Calculated properties

According to DFT (PBEsol), ordered Si0.5Ge0.125Sn0.375 (P2) has a density of electronic states g(E) within roughly 0.4 eV on either side of the Fermi level of 0.082 states/eV per atom, a Hill shear modulus of 38.44 GPa and a modulus of elasticity (Hill average) of 96.34 GPa.

According to DFT (PBEsol), PdPt7GeSi7 (P1) has a density of electronic states g(E) within roughly 0.4 eV on either side of the Fermi level of 0.260 states/eV per atom and a mixing energy relative to Pt8GeSi7 and Pd8GeSi7 in the Pm structure of -2.646 meV/atom.

At the LAK level, Ge3C (P-4m2) shows a density of electronic states g(E) within roughly 0.4 eV on either side of the Fermi level of 0.031 states/eV per atom.

At the DFT (PBEsol) level, I substituting for S in NbWS2Se2 (P-6m2) (1 in 8) shows a density of electronic states g(E) within roughly 0.4 eV on either side of the Fermi level of 0.407 states/eV per atom.

At the DFT (PBEsol) level, Zn incorporated on the In sublattice in LiIn3 (Pm-3m) (substituted fraction x = 1/24) (remark: doubtful) shows a density of electronic states g(E) within roughly 0.4 eV on either side of the Fermi level of 0.341 states/eV per atom.

At the DFT (PBE) level, Si7Ge3CSn3 (Cm) shows a density of electronic states g(E) within roughly 0.4 eV on either side of the Fermi level of 0.067 states/eV per atom.

According to DFT (r2SCAN), W3MoRu2 (Amm2) (remark: doubtful: the average over energy may be far from the value at the Fermi level itself, and can even change the other way) has a density of electronic states g(E) within roughly 0.4 eV on either side of the Fermi level of 0.777 states/eV per atom.

According to DFT (PBE), InGaTeSe (P2/m) has a density of electronic states g(E) within roughly 0.4 eV on either side of the Fermi level of 0.391 states/eV per atom.

According to DFT (PBE), MoCrB8 (P-1) has a density of electronic states g(E) within roughly 0.4 eV on either side of the Fermi level of 0.116 states/eV per atom.

At the DFT (r2SCAN) level, C15 Pt2Y (remark: doubtful) shows a density of electronic states g(E) within roughly 0.4 eV on either side of the Fermi level of 0.553 states/eV per atom.

At the DFT (r2SCAN) level, Sr2CuAsO6 (Fm-3m) shows a density of electronic states g(E) within roughly 0.4 eV on either side of the Fermi level of 0.466 states/eV per atom.

According to DFT-LDA, Co3NiSi8 (C2/m) has a density of electronic states g(E) within roughly 0.4 eV on either side of the Fermi level of 0.262 states/eV per atom.

According to DFT (PBEsol), a neutral Al antisite on the Sb site (next to 1 Al and 3 Ga) in Ga2AlPSb2 (P3m1) (24 atoms/cell) has a density of electronic states g(E) within roughly 0.4 eV on either side of the Fermi level of 0.211 states/eV per atom.

According to DFT (PBE), Pb incorporated on the In sublattice in ordered In0.5Ga0.5Te (P4/mmm) (25% Pb doping) has a density of electronic states g(E) within roughly 0.4 eV on either side of the Fermi level of 0.446 states/eV per atom.

At the DFT (PBE) level, Li4MnVCo2P4 (I-42m) shows a density of electronic states g(E) within roughly 0.4 eV on either side of the Fermi level of 0.491 states/eV per atom, a spin polarisation in the vicinity of the Fermi level of -9.01 %, a maximum phonon frequency at Γ (simulation cell) of 406.0 cm-1, a maximum local spin moment of 1.728 Bohr magnetons and a mixing energy relative to Li2MnCoP2 and Li2VCoP2 in the P-4m2 structure of 4.632 meV/atom.

According to PW91, neutral interstitial Li in CuPt-ordered GaAs0.5Sb0.5 (52 atoms/cell) (remark: doubtful) has a density of electronic states g(E) within roughly 0.4 eV on either side of the Fermi level of 0.076 states/eV per atom.